First-principles data

With r2SCAN, we obtain for CsSbTeO6 in Imma an average QTAIM charge of Cs of 0.91 e, an average QTAIM charge of Sb of 3.16 e, an average QTAIM charge of Te of 3.53 e and an average QTAIM charge of O of -1.27 e. Calculations on CuFe2Sc6 in Immm with r2SCAN yield an E_f of -0.03 eV per atom.